Crystal, Space group, Functional, Remark, Energy relative to the C2/m phase [meV/atom]
Ga2 O3, P6₃/mmc, r2SCAN+D3(BJ)-ATM, -, 79.95
Ga1 Nb1 O4, I4̄, DFT-r2SCAN, -, 123.0
MoAs2, Cmc21, DFT-HSE06, doubtful: it includes the strain energy of another functional's geometry, 18.96